Crystal & Method & Remark & Result \\
\hline
metathesis reaction NiCl₂ + SiH₂I₂ → NiClI + SiH₂ClI in the gas phase & CCSD(T)//ωB97X-D3(BJ) & not checked against measurements; its basis overbinds saddles with such heavy atoms, so the barrier is probably too low & ΔH‡ (298 K, triplet path, vs. separated reactants) 2.9 kJ mol⁻¹ \\
vapor-phase HF addition to RuOF₄ producing Ru(OH)F₅ & PW6B95-D3(BJ)//ωB97X-D3(BJ) & not checked against measurements; spin-contaminated & enthalpy of activation at 298 K (singlet pathway, from separated reactants) 156.5 kJ mol⁻¹ \\
protolytic cleavage of a ligand from PtF₆ by CH₃C(O)OH yielding Pt(CH₃C(O)O)F₅ and HF in the gas phase & ωB97M-V//ωB97X-D3(BJ) & this method missed its lab check on activation energies; strong spin-orbit coupling is left out & ΔH‡ (298 K, triplet path, vs. separated reactants) -22.0 kJ mol⁻¹ \\
metathesis reaction Co(CH₂CHCH₂)(CO)₃ + SiH(CH₃)₃ → CoH(CO)₃ + Si(CH₂CHCH₂)(CH₃)₃ in the gas phase & r2SCAN-D4//ωB97X-D3(BJ) & not checked against measurements & enthalpy of activation at 298 K (singlet pathway, from separated reactants) 140.5 kJ mol⁻¹ \\